Simulation summary

Within r²SCAN, S at the Ir(111)/α-quartz SiO₂(0001) coincidence interface with O-terminated SiO₂ (most stable site, one solute atom per 0.83 nm², matched at 13:4 surface cells, rotated by 13.9°, SiO2 strained by -0.4% and -0.4%) (remark: an idealized interface, with no sites tried inside the SiO2; the partner has distorted) is found to have a minimum S-O distance from the solute of 1.61 Å, a minimum S-Ir distance from the solute of 2.19 Å, a q_Bader of the S solute of 0.57 e and a Voronoi volume VV of solute S of 12.7 Å^3.